Computed values

| Compound | Case | Theory | Remark | eQV_zz/h of the ⁹³Nb nucleus [MHz] |
|---|---|---|---|---|
| β-Si₃N₄ | niobium incorporated on the silicon sublattice, charge 0, spin 1/2, about Cs symmetry, nucleus: Nb with 5 N at 1.94 to 2.76 Å, part of the defect and with the most spin | r2SCAN on HSE06 geometries | not checked against measurements | -61.2 |